Calculated properties

DFT (r2SCAN) predicts that Si: silicon with 3 Si removed, in charge state −1, structure de127c has an energy relative to the starting structure of -1.35 eV.